Computed values

Q: What does PBEsol on HSE06+D3(BJ) geometries give for an S vacancy with added 2 F (charge 0; 0.8 Å into the monolayer MoS2 from the interface; nearest its centre are F at 1.6 Å, S at 2.2 Å and S at 2.3 Å) in a stack of a-SiO<sub>2</sub> on monolayer MoS<sub>2</sub> (remark: atoms' shifts narrowly missed their lab check; one small model of the interface)?
A: The initial-state S 2p binding-energy shift caused by the defect (one atom 4.3 Å from the defect's centre, the lower in value of 2 sorts there) is 0.02 eV, the initial-state S 2p binding-energy shift caused by the defect (one atom 4.3 Å from the defect's centre, the higher in value of 2 sorts there) is 0.14 eV, the initial-state S 2p binding-energy shift caused by the defect (one atom 4.4 Å from the defect's centre) is 0.13 eV, the initial-state O 1s binding-energy shift caused by the defect (one atom 4.7 Å from the defect's centre) is -0.28 eV, the initial-state Si 2p binding-energy shift caused by the defect (one atom 4.9 Å from the defect's centre) is -1.15 eV and the initial-state Mo 3d binding-energy shift caused by the defect (one atom 5.0 Å from the defect's centre) is 0.10 eV.